Calculated properties

1. P6_3/mmc Ti(10-11) on an Aem2 Bi2TeO5(100) substrate: r2SCAN+rVV10 with HSE06 band edges (remark: this method failed a lab check: a barrier's change between two metals on one substrate) electron barrier height 0.05 eV, hole barrier height 3.04 eV
2. I4_1md NbAs(001) on a Pnnm FeP2(101) substrate: r2SCAN+rVV10 with HSE06 band edges (remark: this method failed a lab check: a barrier's change between two metals on one substrate) electron barrier height 0.75 eV, hole barrier height 0.86 eV
3. Ta(100)/ML phosphorene junction: r2SCAN+rVV10 with HSE06 band edges (remark: the sheet didn't stay whole; this method failed a lab check: a barrier's change between two contacts, against spectra) electron barrier height 0.786 eV, hole barrier height 0.731 eV
4. AlGaN2(0001) with a Zr3Ir overlayer: r2SCAN with HSE06 band edges (remark: this method failed its lab check) electron barrier height 1.01 eV, hole barrier height 3.17 eV
5. Pm-3m TiIr3(100) on a P4/nmm SrTiN2(001) substrate: r2SCAN+rVV10 with HSE06 band edges (remark: this method failed a lab check: a barrier's change between two metals on one substrate) electron barrier height 0.05 eV, hole barrier height 1.87 eV
6. P4/mcc TaTe4(110) on Fm-3m Mg2Sn(110): r2SCAN+rVV10 with HSE06 band edges (remark: this method failed a lab check: a barrier's change between two metals on one substrate) electron barrier height 0.28 eV, hole barrier height -0.24 eV
7. diamond(111) with a ScSi overlayer: r2SCAN with HSE06 band edges (remark: this method failed its lab check) electron barrier height 4.08 eV, hole barrier height 1.21 eV
8. P6/mmm YSi2(11-20) on a Pnma YF3(101) substrate: r2SCAN+rVV10 with HSE06 band edges (remark: this method failed a lab check: a barrier's change between two metals on one substrate) electron barrier height 2.55 eV, hole barrier height 7.76 eV
9. 6H-SiC(000-1) with a ZrMo2 overlayer: r2SCAN with HSE06 band edges (remark: this method failed its lab check) electron barrier height 1.40 eV, hole barrier height 1.51 eV
10. HfAl3 on Si(110): r2SCAN with HSE06 band edges (remark: this method failed its lab check) electron barrier height 0.11 eV, hole barrier height 1.01 eV
11. Pt(111)/ML arsenene junction: r2SCAN+rVV10 with HSE06 band edges (remark: this method failed a lab check: a barrier's change between two contacts, against spectra) electron barrier height 0.907 eV, hole barrier height 1.198 eV
12. diamond(111) with a HfN overlayer: r2SCAN with HSE06 band edges (remark: this method failed its lab check) electron barrier height 4.19 eV, hole barrier height 1.10 eV
13. InAs(100) with a W overlayer: r2SCAN with HSE06 band edges (remark: this method failed a lab check: a barrier's change between two contacts on one III–V crystal; this method failed a lab check: a barrier's change between two nitrides or other such compounds on Si or Ge) electron barrier height -0.42 eV, hole barrier height 0.66 eV
14. Pnma TiSi(001) on a Fd-3m Ag2MoO4(111) substrate: r2SCAN+rVV10 with HSE06 band edges (remark: this method failed a lab check: a barrier's change between two metals on one substrate) electron barrier height 1.09 eV, hole barrier height 2.41 eV
15. AlP(001) with a RuAl overlayer: r2SCAN with HSE06 band edges (remark: this method failed a lab check: a barrier's change between two contacts on one III–V crystal; this method failed a lab check: a barrier's change between two nitrides or other such compounds on Si or Ge) electron barrier height 0.93 eV, hole barrier height 1.33 eV
16. AuIn2 on AlP(001): r2SCAN with HSE06 band edges (remark: this method failed its lab check) electron barrier height 0.95 eV, hole barrier height 1.31 eV